Relaxed structures from a DFT study of C on B's site in BN (F-43m)

They can include metastable forms and reference structures, such as a clean host or a free molecule. Learned potentials proposed many of the starting structures, and made any amorphous part.

A periodic cell (B107CN108, charge -1), relaxed in HSE06:
216
Lattice="0 10.8294 0 -10.8294 0 0 0 0 10.8294" pbc="T T T"
B -5.413 1.804 0
B -9.024 5.418 0.002
B -1.804 5.413 0
B -10.821 7.219 0.007
B -5.418 9.024 0.002
B -7.218 10.821 0.007
B -9.3 9.301 0.272
C -10.432 10.433 0.342
N -9.899 0.855 0.929
N -6.315 0.904 0.906
N -2.702 0.902 0.895
N -8.13 2.693 0.904
N -4.512 2.708 0.901
N -0.902 2.702 0.895
N -9.927 4.509 0.904
N -6.318 4.508 0.902
N -2.708 4.512 0.901
N -8.121 6.314 0.903
N -4.508 6.318 0.902
N -0.904 6.315 0.906
N -6.314 8.121 0.903
N -2.693 8.13 0.904
N -4.509 9.927 0.904
N -0.855 9.899 0.929
N -9.959 8.095 0.956
N -8.095 9.959 0.956
B -1.79 0.015 1.789
B -7.215 1.804 1.811
B -3.603 1.803 1.795
B -0.015 1.79 1.789
B -9.027 3.604 1.802
B -5.414 3.609 1.802
B -1.802 3.604 1.795
B -10.827 5.411 1.806
B -7.221 5.415 1.799
B -3.609 5.414 1.801
B -9.019 7.212 1.806
B -5.415 7.221 1.799
B -1.804 7.215 1.811
B -7.212 9.019 1.806
B -3.604 9.028 1.802
B -5.411 10.828 1.806
B -8.978 0.012 1.876
B -0.012 8.978 1.876
N -8.103 0.915 2.748
N -4.508 0.903 2.706
N -0.899 0.899 2.706
N -9.927 2.694 2.7
N -6.315 2.708 2.708
N -2.706 2.706 2.704
N -8.122 4.507 2.707
N -4.512 4.512 2.705
N -0.903 4.508 2.706
N -9.926 6.309 2.716
N -6.315 6.315 2.707
N -2.708 6.315 2.708
N -8.118 8.118 2.714
N -4.507 8.122 2.707
N -0.915 8.103 2.747
N -6.309 9.926 2.716
N -2.694 9.927 2.7
N -9.919 9.919 2.756
B -3.604 0.001 3.605
B -9.022 1.809 3.623
B -5.412 1.804 3.609
B -1.805 1.805 3.607
B -7.22 3.61 3.609
B -3.609 3.61 3.605
B -0.001 3.605 3.605
B -9.024 5.41 3.611
B -5.414 5.415 3.607
B -1.804 5.412 3.609
B -10.828 7.206 3.628
B -7.217 7.217 3.611
B -3.61 7.22 3.609
B -9.017 9.017 3.632
B -5.41 9.024 3.611
B -1.809 9.022 3.623
B -10.826 10.826 3.628
B -7.206 10.828 3.628
N -9.927 0.906 4.521
N -6.311 0.903 4.519
N -2.707 0.904 4.51
N -8.122 2.711 4.517
N -4.513 2.709 4.508
N -0.904 2.707 4.51
N -9.927 4.508 4.511
N -6.317 4.511 4.51
N -2.709 4.513 4.508
N -8.12 6.313 4.515
N -4.511 6.317 4.51
N -0.903 6.311 4.519
N -9.924 8.114 4.525
N -6.313 8.12 4.515
N -2.711 8.122 4.517
N -8.114 9.924 4.525
N -4.508 9.927 4.511
N -0.906 9.927 4.521
B -9.023 -0.001 5.423
B -5.413 0 5.417
B -1.808 0.003 5.419
B -7.22 1.804 5.419
B -3.613 1.807 5.412
B -0.003 1.808 5.419
B -9.025 3.61 5.417
B -5.416 3.61 5.413
B -1.807 3.613 5.412
B -7.219 5.413 5.415
B -3.61 5.416 5.413
B 0 5.413 5.417
B -9.021 7.215 5.424
B -5.413 7.219 5.415
B -1.804 7.22 5.419
B -7.215 9.021 5.424
B -3.61 9.026 5.417
B 0.001 9.023 5.423
N -8.122 0.903 6.32
N -4.519 0.904 6.311
N -0.908 0.908 6.315
N -9.93 2.713 6.315
N -6.319 2.707 6.316
N -2.714 2.714 6.308
N -8.122 4.508 6.315
N -4.514 4.514 6.313
N -0.904 4.519 6.311
N -9.926 6.314 6.321
N -6.314 6.314 6.314
N -2.708 6.319 6.316
N -8.119 8.119 6.322
N -4.509 8.122 6.315
N -0.903 8.122 6.32
N -9.928 9.928 6.318
N -6.314 9.926 6.321
N -2.713 9.93 6.315
B -3.617 0.008 7.217
B -0.005 0.005 7.222
B -9.034 1.808 7.222
B -5.419 1.805 7.219
B -1.815 1.815 7.217
B -7.222 3.609 7.22
B -3.613 3.614 7.216
B -0.008 3.617 7.217
B -9.02 5.412 7.223
B -5.415 5.415 7.218
B -1.805 5.419 7.219
B -10.824 7.224 7.227
B -7.215 7.215 7.224
B -3.609 7.222 7.22
B -9.025 9.025 7.228
B -5.412 9.021 7.223
B -1.807 9.034 7.222
B -7.223 10.824 7.227
N -9.936 0.913 8.112
N -6.32 0.901 8.124
N -2.735 0.912 8.096
N -8.125 2.707 8.123
N -4.521 2.712 8.116
N -0.912 2.735 8.096
N -9.928 4.513 8.124
N -6.317 4.509 8.118
N -2.712 4.521 8.116
N -8.119 6.302 8.11
N -4.509 6.317 8.118
N -0.901 6.32 8.124
N -9.925 8.129 8.126
N -6.302 8.119 8.11
N -2.707 8.125 8.123
N -8.129 9.925 8.126
N -4.513 9.928 8.124
N -0.914 9.936 8.112
B -9.037 0.016 9.01
B -1.797 0.049 9.032
B -7.223 1.803 9.024
B -3.614 1.813 9.017
B -0.049 1.797 9.032
B -9.032 3.605 9.029
B -5.417 3.611 9.021
B -1.812 3.615 9.017
B -10.824 5.419 9.03
B -7.217 5.414 9.022
B -3.611 5.418 9.021
B -8.992 7.236 9.045
B -5.414 7.218 9.023
B -1.802 7.223 9.024
B -7.236 8.992 9.045
B -3.605 9.032 9.029
B -0.016 9.037 9.009
B -5.418 10.825 9.03
N -0.993 0.993 9.839
N -8.128 0.897 9.926
N -4.513 0.903 9.927
N -9.935 2.701 9.929
N -6.32 2.705 9.927
N -2.734 2.734 9.919
N -8.123 4.509 9.928
N -4.515 4.515 9.924
N -0.903 4.513 9.927
N -9.923 6.319 9.933
N -6.301 6.301 9.925
N -2.705 6.32 9.927
N -8.062 8.062 9.881
N -4.509 8.123 9.928
N -0.897 8.128 9.926
N -9.948 9.948 9.869
N -6.319 9.923 9.933
N -2.701 9.935 9.929
B -3.602 0.001 10.828
B -9.035 1.79 10.815
B -1.797 1.797 10.778
B -7.224 3.606 10.828
B -3.614 3.615 10.82
B -0.001 3.602 10.828
B -5.414 5.414 10.822
B -7.23 7.23 10.8
B -3.605 7.224 10.828
B -1.789 9.035 10.815

A periodic cell (B107CN108, charge +1), relaxed in HSE06:
216
Lattice="0 10.8294 0 -10.8294 0 0 0 0 10.8294" pbc="T T T"
B -1.811 1.809 0.019
B -3.61 3.609 0.001
B -7.221 7.219 0.001
B -9.02 9.018 0.019
N -9.963 0.866 0.865
N -6.319 0.901 0.9
N -2.708 0.903 0.902
N -8.133 2.696 0.897
N -4.513 2.706 0.901
N -0.905 2.706 0.902
N -9.929 4.51 0.9
N -6.32 4.509 0.9
N -2.707 4.511 0.901
N -8.123 6.316 0.901
N -4.511 6.318 0.9
N -0.902 6.317 0.9
N -9.926 8.121 0.902
N -6.318 8.122 0.901
N -2.697 8.132 0.897
N -8.123 9.924 0.902
N -4.512 9.927 0.9
N -0.868 9.961 0.865
B -5.415 -0.001 1.804
B -1.811 0.021 1.808
B -7.221 1.802 1.8
B -3.616 1.809 1.808
B -0.022 1.809 1.808
B -9.027 3.608 1.8
B -5.417 3.61 1.803
B -1.81 3.615 1.808
B -7.22 5.412 1.803
B -3.611 5.416 1.803
B 0 5.414 1.804
B -9.02 7.213 1.808
B -5.414 7.218 1.803
B -1.803 7.22 1.8
B -10.808 9.018 1.808
B -7.214 9.019 1.808
B -3.609 9.026 1.8
B -9.02 10.807 1.808
N -8.133 0.898 2.695
N -4.513 0.902 2.705
N -0.905 0.903 2.705
N -9.931 2.696 2.695
N -6.321 2.704 2.703
N -2.709 2.708 2.707
N -8.125 4.508 2.703
N -4.513 4.512 2.705
N -0.903 4.511 2.705
N -9.927 6.316 2.705
N -6.317 6.316 2.705
N -2.706 6.319 2.703
N -8.121 8.12 2.707
N -4.51 8.123 2.703
N -0.9 8.132 2.695
N -9.926 9.924 2.705
N -6.318 9.926 2.705
N -2.697 9.929 2.695
B -3.61 0.003 3.607
B 0 -0.001 3.613
B -9.027 1.802 3.607
B -5.417 1.805 3.608
B -1.81 1.809 3.614
B -7.221 3.608 3.607
B -3.613 3.611 3.61
B -0.004 3.608 3.607
B -9.025 5.412 3.608
B -5.415 5.414 3.608
B -1.806 5.416 3.608
B -10.827 7.219 3.607
B -7.218 7.217 3.61
B -3.609 7.22 3.607
B -9.02 9.019 3.614
B -5.414 9.023 3.608
B -1.803 9.026 3.607
B -7.221 10.825 3.607
N -9.929 0.901 4.509
N -6.32 0.901 4.508
N -2.707 0.902 4.51
N -8.125 2.704 4.507
N -4.513 2.706 4.511
N -0.903 2.706 4.51
N -9.928 4.509 4.508
N -6.318 4.511 4.51
N -2.707 4.512 4.511
N -8.123 6.316 4.511
N -4.512 6.317 4.51
N -0.902 6.318 4.508
N -9.927 8.122 4.51
N -6.317 8.122 4.511
N -2.706 8.123 4.507
N -8.123 9.926 4.51
N -4.511 9.927 4.508
N -0.902 9.927 4.509
B -9.024 -0.001 5.413
B -5.415 -0.001 5.413
B -1.806 -0.001 5.413
B -7.22 1.805 5.411
B -3.611 1.805 5.414
B 0 1.805 5.413
B -9.024 3.61 5.411
B -5.415 3.609 5.413
B -1.806 3.61 5.414
B -7.22 5.414 5.413
B -3.611 5.414 5.413
B 0 5.414 5.413
B -9.025 7.218 5.414
B -5.415 7.218 5.413
B -1.806 7.218 5.411
B -7.22 9.023 5.414
B -3.611 9.023 5.411
B 0 9.023 5.413
N -8.123 0.902 6.315
N -4.511 0.901 6.317
N -0.902 0.901 6.316
N -9.927 2.706 6.315
N -6.317 2.706 6.315
N -2.706 2.704 6.318
N -8.123 4.512 6.315
N -4.512 4.511 6.316
N -0.902 4.509 6.317
N -9.928 6.318 6.317
N -6.318 6.317 6.316
N -2.707 6.316 6.315
N -8.125 8.123 6.318
N -4.513 8.122 6.315
N -0.903 8.122 6.315
N -9.929 9.927 6.316
N -6.32 9.927 6.317
N -2.707 9.926 6.315
B -7.221 0.003 7.218
B 0 -0.001 7.212
B -9.02 1.809 7.212
B -5.413 1.805 7.217
B -1.803 1.802 7.219
B -10.827 3.609 7.218
B -7.218 3.611 7.215
B -3.609 3.608 7.218
B -9.024 5.416 7.217
B -5.415 5.414 7.217
B -1.806 5.412 7.217
B -7.221 7.22 7.218
B -3.613 7.217 7.215
B -0.004 7.219 7.218
B -9.027 9.026 7.219
B -5.417 9.023 7.217
B -1.81 9.019 7.212
B -3.61 10.825 7.218
N -9.926 0.903 8.12
N -6.318 0.902 8.121
N -2.697 0.898 8.131
N -8.121 2.708 8.119
N -4.51 2.704 8.122
N -0.9 2.696 8.131
N -9.927 4.511 8.121
N -6.317 4.512 8.121
N -2.706 4.508 8.122
N -8.125 6.32 8.122
N -4.513 6.316 8.121
N -0.903 6.316 8.121
N -9.931 8.132 8.131
N -6.321 8.123 8.122
N -2.709 8.12 8.119
N -8.133 9.929 8.131
N -4.513 9.926 8.121
N -0.905 9.924 8.12
B -9.02 0.021 9.017
B -5.415 -0.001 9.022
B -10.808 1.81 9.017
B -7.214 1.809 9.017
B -3.609 1.802 9.025
B -9.02 3.615 9.017
B -5.413 3.61 9.022
B -1.803 3.608 9.025
B -7.22 5.416 9.022
B -3.611 5.412 9.022
B 0 5.414 9.022
B -9.027 7.22 9.025
B -5.417 7.218 9.022
B -1.81 7.213 9.017
B -7.221 9.026 9.025
B -3.616 9.019 9.017
B -0.022 9.018 9.017
B -1.811 10.807 9.017
N -8.123 0.903 9.923
N -4.512 0.901 9.926
N -9.926 2.706 9.923
N -6.318 2.706 9.925
N -2.697 2.696 9.928
N -8.123 4.511 9.925
N -4.511 4.509 9.926
N -0.902 4.51 9.926
N -9.929 6.317 9.926
N -6.32 6.319 9.926
N -2.707 6.316 9.925
N -8.133 8.132 9.928
N -4.513 8.122 9.925
N -0.905 8.121 9.923
N -6.319 9.927 9.926
N -2.708 9.924 9.923
N -0.867 0.866 9.961
N -9.963 9.962 9.961
B -7.214 -0.001 10.827
B -3.616 -0.001 10.827
C 0 -0.001 10.827
B -9.02 1.809 10.806
B -5.415 1.805 10.827
B -7.221 3.609 10.824
B 0 3.615 10.827
B -9.024 5.414 10.827
B -5.415 5.414 10.827
B -1.806 5.414 10.827
B -3.61 7.219 10.824
B 0 7.213 10.827
B -5.415 9.023 10.827
B -1.811 9.018 10.806

A periodic cell (B107CN108, net moment 1 μB), relaxed in HSE06:
216
Lattice="0 10.8294 0 -10.8294 0 0 0 0 10.8294" pbc="T T T"
B -3.603 0.003 -0.001
B -5.413 1.805 0
B -7.223 3.604 0
B -0.003 3.604 -0.001
B -9.024 5.41 0.004
B -5.415 5.416 0.001
B -1.805 5.413 0
B -10.825 7.213 0.007
B -7.211 7.212 0.007
B -3.604 7.223 0
B -8.996 8.996 0.024
B -5.41 9.024 0.004
B -7.212 10.825 0.007
C -10.652 10.652 0.179
N -9.917 0.841 0.915
N -6.315 0.9 0.905
N -2.701 0.902 0.895
N -8.132 2.692 0.904
N -4.513 2.708 0.902
N -0.903 2.701 0.895
N -9.927 4.509 0.905
N -6.319 4.508 0.905
N -2.708 4.513 0.902
N -8.117 6.31 0.908
N -4.508 6.319 0.905
N -0.9 6.315 0.905
N -9.915 8.105 0.916
N -6.31 8.117 0.908
N -2.692 8.132 0.904
N -8.105 9.915 0.917
N -4.509 9.927 0.905
N -0.841 9.917 0.914
B -1.796 0.015 1.798
B -7.218 1.799 1.808
B -3.605 1.804 1.8
B -0.015 1.796 1.798
B -9.027 3.603 1.804
B -5.414 3.607 1.805
B -1.804 3.605 1.8
B -10.827 5.41 1.808
B -7.217 5.409 1.808
B -3.607 5.414 1.805
B -9.016 7.206 1.816
B -5.408 7.217 1.808
B -1.799 7.218 1.808
B -10.808 8.996 1.836
B -7.206 9.016 1.816
B -3.603 9.027 1.804
B -8.996 10.808 1.836
B -5.41 10.827 1.808
N -8.113 0.895 2.719
N -4.509 0.901 2.707
N -0.9 0.9 2.708
N -9.927 2.692 2.699
N -6.318 2.704 2.708
N -2.706 2.706 2.706
N -8.122 4.505 2.709
N -4.512 4.512 2.707
N -0.901 4.509 2.707
N -9.923 6.31 2.714
N -6.314 6.314 2.711
N -2.704 6.318 2.708
N -8.115 8.115 2.716
N -4.506 8.122 2.709
N -0.896 8.113 2.719
N -9.915 9.915 2.727
N -6.31 9.923 2.714
N -2.692 9.927 2.699
B -3.604 0.002 3.608
B -9.024 1.799 3.614
B -5.414 1.804 3.61
B -1.806 1.806 3.611
B -7.22 3.606 3.611
B -3.61 3.61 3.608
B -0.001 3.604 3.608
B -9.023 5.408 3.614
B -5.413 5.413 3.611
B -1.804 5.414 3.61
B -10.825 7.212 3.62
B -7.215 7.215 3.617
B -3.606 7.22 3.611
B -9.016 9.016 3.625
B -5.408 9.023 3.614
B -1.799 9.024 3.614
B -10.825 10.825 3.619
B -7.211 10.825 3.62
N -9.926 0.9 4.516
N -6.316 0.901 4.515
N -2.706 0.903 4.512
N -8.124 2.704 4.514
N -4.514 2.708 4.51
N -0.903 2.706 4.512
N -9.927 4.508 4.513
N -6.318 4.511 4.513
N -2.708 4.514 4.51
N -8.121 6.314 4.518
N -4.511 6.318 4.513
N -0.901 6.316 4.515
N -9.923 8.117 4.521
N -6.314 8.121 4.518
N -2.704 8.124 4.514
N -8.117 9.923 4.522
N -4.508 9.927 4.513
N -0.9 9.926 4.516
B -5.415 0.001 5.416
B -1.805 0.002 5.419
B -7.222 1.804 5.418
B -3.614 1.808 5.412
B -0.002 1.805 5.419
B -9.026 3.607 5.417
B -5.417 3.611 5.414
B -1.808 3.614 5.412
B -7.22 5.413 5.418
B -3.611 5.417 5.414
B -0.001 5.415 5.416
B -9.023 7.217 5.423
B -5.413 7.22 5.418
B -1.804 7.222 5.418
B -10.827 9.024 5.422
B -7.217 9.023 5.423
B -3.607 9.026 5.417
B -9.024 10.827 5.422
N -8.125 0.901 6.323
N -4.521 0.904 6.311
N -0.905 0.905 6.319
N -9.929 2.708 6.318
N -6.322 2.708 6.317
N -2.714 2.714 6.309
N -8.124 4.512 6.32
N -4.516 4.516 6.316
N -0.905 4.52 6.311
N -9.927 6.319 6.324
N -6.318 6.318 6.32
N -2.708 6.322 6.317
N -8.122 8.122 6.326
N -4.512 8.124 6.32
N -0.901 8.125 6.323
N -9.927 9.927 6.323
N -6.319 9.927 6.324
N -2.708 9.929 6.318
B -7.223 0.002 7.227
B -3.618 0.008 7.213
B -0.003 0.003 7.228
B -9.032 1.804 7.226
B -5.419 1.808 7.218
B -1.815 1.815 7.213
B -7.224 3.61 7.221
B -3.615 3.615 7.216
B -0.008 3.618 7.214
B -9.026 5.414 7.224
B -5.417 5.417 7.221
B -1.808 5.42 7.218
B -7.22 7.22 7.225
B -3.61 7.224 7.221
B -0.001 7.223 7.227
B -9.027 9.027 7.228
B -5.414 9.026 7.224
B -1.804 9.032 7.226
N -9.936 0.902 8.131
N -6.32 0.903 8.125
N -2.735 0.911 8.096
N -8.126 2.706 8.126
N -4.522 2.714 8.117
N -0.911 2.735 8.097
N -9.929 4.513 8.124
N -6.322 4.514 8.123
N -2.714 4.522 8.117
N -8.124 6.318 8.127
N -4.514 6.322 8.123
N -0.903 6.32 8.125
N -9.927 8.132 8.139
N -6.318 8.124 8.127
N -2.706 8.126 8.125
N -8.132 9.927 8.139
N -4.513 9.929 8.124
N -0.902 9.936 8.131
B -9.033 0.015 9.036
B -5.413 0.002 9.027
B -1.812 0.044 9.02
B -7.22 1.806 9.025
B -3.618 1.815 9.016
B -0.044 1.811 9.02
B -9.032 3.605 9.027
B -5.419 3.614 9.024
B -1.815 3.618 9.016
B -7.222 5.414 9.028
B -3.614 5.42 9.024
B -0.002 5.413 9.027
B -9.024 7.218 9.032
B -5.414 7.222 9.028
B -1.806 7.221 9.025
B -7.218 9.024 9.032
B -3.605 9.032 9.027
B -0.015 9.033 9.036
N -1.007 1.006 9.825
N -8.124 0.9 9.932
N -4.513 0.905 9.927
N -9.936 2.701 9.929
N -6.32 2.706 9.929
N -2.735 2.735 9.92
N -8.125 4.508 9.93
N -4.521 4.52 9.927
N -0.905 4.513 9.927
N -9.926 6.315 9.932
N -6.316 6.316 9.931
N -2.706 6.32 9.929
N -8.113 8.112 9.936
N -4.509 8.125 9.93
N -0.9 8.124 9.932
N -6.315 9.926 9.932
N -2.701 9.936 9.929
N -9.916 9.917 9.99
B -9.033 1.796 10.816
B -1.812 1.812 10.788
B -3.618 3.618 10.824
B -1.796 9.033 10.816
